DFT results

Rb3Na2TlBi2 (space group P3m1)
functional: r2SCAN+rVV10
Rb 4p electron count per atom (filled states): 6.0
Rb 4p-band center vs. VBM (occupied states): -12.37 eV
Tl 6s electron count per atom (filled states): 1.9
Tl 6s-band center vs. VBM (occupied states): -6.14 eV
Tl 6p electron count per atom (filled states): 1.5
Bi 6s electron count per atom (filled states): 1.8

Rb2Sr2NpS6 (space group C2/m)
functional: r2SCAN+rVV10
Rb 4p electron count per atom (filled states): 6.0
Rb 4p-band center vs. VBM (occupied states): -10.07 eV
Np 6d electron count per atom (filled states): 2.8
Np 5f electron count per atom (filled states): 3.9
Np 5f-band center vs. VBM (occupied states): -0.93 eV
S 3p electron count per atom (filled states): 4.9

Mg8PdGa2 (space group C2/m)
functional: r2SCAN
Pd 4d electron count per atom (filled states): 9.7
Pd 4d-band center vs. E_F (occupied states): -3.45 eV
Ga 4s electron count per atom (filled states): 1.7
Ga 4s-band center vs. E_F (occupied states): -6.44 eV
Ga 4p electron count per atom (filled states): 3.9
Ga 4p-band center vs. E_F (occupied states): -2.45 eV

Pb2WF8 (space group P-1)
functional: r2SCAN+U+rVV10
F 2p electron count per atom (filled states): 5.6
F 2p-band center vs. VBM (occupied states): -4.70 eV

Bi4AuPt3Ba2 (space group No. 115)
functional: r2SCAN+rVV10
Bi 6s electron count per atom (filled states): 1.8
Bi 6s-band center vs. E_F (occupied states): -11.18 eV
Bi 6p electron count per atom (filled states): 3.6
Bi 6p-band center vs. E_F (occupied states): -3.31 eV

C9H14N2O2 (space group No. 4)
functional: r2SCAN+rVV10
C 2p electron count per atom (filled states): 2.7
C 2p-band center vs. VBM (occupied states): -4.94 eV
H 1s electron count per atom (filled states): 0.7
H 1s-band center vs. VBM (occupied states): -5.10 eV
O 2p electron count per atom (filled states): 4.7
O 2p-band center vs. VBM (occupied states): -2.80 eV

MgTaVO6 (space group P42nm)
functional: r2SCAN
Ta 5d electron count per atom (filled states): 2.3
Ta 5d-band center vs. VBM (occupied states): -4.25 eV
V 3d electron count per atom (filled states): 2.8
V 3d-band center vs. VBM (occupied states): -4.22 eV
O 2p electron count per atom (filled states): 4.9
O 2p-band center vs. VBM (occupied states): -2.91 eV

MgTaPt2 (space group Pmm2)
functional: r2SCAN
Ta 5d electron count per atom (filled states): 4.0
Ta 5d-band center vs. E_F (occupied states): -2.95 eV
Pt 5d electron count per atom (filled states): 9.0
Pt 5d-band center vs. E_F (occupied states): -3.87 eV

Pb5(PO4)3F (space group P63/m)
functional: r2SCAN
Pb 6s electron count per atom (filled states): 1.9
Pb 6s-band center vs. VBM (occupied states): -4.95 eV
Pb 6p electron count per atom (filled states): 0.8
Pb 6p-band center vs. VBM (occupied states): -3.61 eV
P 3p electron count per atom (filled states): 1.0
P 3p-band center vs. VBM (occupied states): -5.04 eV

La2(C4O4)(SO4)2·4H2O (space group No. 14)
functional: r2SCAN+rVV10
La 5d electron count per atom (filled states): 1.1
La 5d-band center vs. VBM (occupied states): -5.15 eV
La 4f electron count per atom (filled states): 0.2
La 4f-band center vs. VBM (occupied states): -3.69 eV
H 1s electron count per atom (filled states): 0.4
H 1s-band center vs. VBM (occupied states): -7.85 eV

Pd9MnLa2 (space group No. 123)
functional: r2SCAN
La 5d electron count per atom (filled states): 2.2
La 5d-band center vs. E_F (occupied states): -2.94 eV
La 4f electron count per atom (filled states): 0.3
La 4f-band center vs. E_F (occupied states): -2.35 eV
Mn 3d electron count per atom (filled states): 5.4
Mn 3d-band center vs. E_F (occupied states): -2.98 eV

Zr2CuAl4 (space group Cmcm)
functional: r2SCAN
Zr 4d electron count per atom (filled states): 3.2
Zr 4d-band center vs. E_F (occupied states): -1.80 eV
Cu 3d electron count per atom (filled states): 9.7
Cu 3d-band center vs. E_F (occupied states): -3.97 eV
Al 3p electron count per atom (filled states): 2.3
Al 3p-band center vs. E_F (occupied states): -3.16 eV